cubic ordered Mg0.125Zn0.875Se (F-43m), Se 3d5/2 core level
functional: hybrid DFT (HSE06)
binding energy from the valence band top: 52.42 eV

beta-TeO2 (Pbca), O 1s core level, reference: IrO2, in space group 136
functional: DFT (r2SCAN)
binding energy from the valence band top: 528.98 eV
binding energy shift: -1.02 eV
initial state part of the shift: -2.27 eV
screening part of the shift: 1.25 eV

cubic ScY3O6 (Ia-3), Y 3d5/2 core level
functional: hybrid DFT (HSE06)
binding energy from the valence band top: 152.71 eV

cubic ordered In0.75Ga0.25P (P-43m), In 3d core level, reference: indium, in space group 139
functional: DFT (r2SCAN)
binding energy from the valence band top: 443.77 eV
binding energy shift: -0.13 eV
initial state part of the shift: -0.73 eV
screening part of the shift: 0.61 eV

cubic ZrO2 (Fm-3m), Zr 3d core level, reference: zirconium, in space group 194
functional: DFT (r2SCAN)
binding energy from the valence band top: 180.20 eV
binding energy shift: 1.40 eV
initial state part of the shift: -0.62 eV
screening part of the shift: 2.02 eV

In3AlN4 (Cm), In 3d5/2 core level
functional: hybrid DFT (HSE06)
binding energy from the valence band top: 440.05 eV

β-PbO, O 1s core level, reference: IrO2, in space group 136
functional: DFT (r2SCAN)
binding energy from the valence band top: 527.68 eV
binding energy shift: -2.32 eV
initial state part of the shift: -2.92 eV
screening part of the shift: 0.59 eV

ScSb3Te6 (R-3m), Te 3d core level, reference: NiTe2, in space group 164
functional: DFT (r2SCAN)
binding energy from the valence band top: 572.14 eV
binding energy shift: -0.48 eV
initial state part of the shift: -0.92 eV
screening part of the shift: 0.44 eV

tetragonal Hf3SiO8 (I-42m), Hf 4f7/2 core level
functional: hybrid DFT (HSE06)
binding energy from the valence band top: 13.78 eV

rhombohedral Te4O9 (R-3), O 1s core level, reference: IrO2, in space group 136
functional: DFT (r2SCAN)
binding energy from the valence band top: 528.58 eV
binding energy shift: -1.42 eV
initial state part of the shift: -2.84 eV
screening part of the shift: 1.42 eV

chalcopyrite MgSiAs2, Si 2p3/2 core level
functional: hybrid DFT (HSE06)
binding energy from the valence band top: 99.67 eV

tetragonal AgBaSeF (P4/nmm), Ag 3d core level, reference: silver, in space group 225
functional: DFT (r2SCAN)
binding energy from the valence band top: 367.81 eV
binding energy shift: -0.49 eV
initial state part of the shift: -1.47 eV
screening part of the shift: 0.98 eV

ilmenite-type TiZnO3 (R-3), O 1s core level, reference: IrO2, in space group 136
functional: DFT (r2SCAN)
binding energy from the valence band top: 527.92 eV
binding energy shift: -2.08 eV
initial state part of the shift: -3.29 eV
screening part of the shift: 1.21 eV

anti-bixbyite Mg3N2, Mg 2p core level, reference: magnesium, in space group 194
functional: DFT (r2SCAN)
binding energy from the valence band top: 47.85 eV
binding energy shift: -1.65 eV
initial state part of the shift: -3.15 eV
screening part of the shift: 1.50 eV

monoclinic ordered In0.25Al0.75N (Cm), In 3d core level, reference: indium, in space group 139
functional: DFT (r2SCAN)
binding energy from the valence band top: 442.81 eV
binding energy shift: -1.09 eV
initial state part of the shift: -2.40 eV
screening part of the shift: 1.31 eV

orthorhombic MoInMgO4 (Imma), Mg 2p core level, reference: magnesium, in space group 194
functional: DFT (r2SCAN)
binding energy from the valence band top: 50.36 eV
binding energy shift: 0.86 eV
initial state part of the shift: -1.23 eV
screening part of the shift: 2.09 eV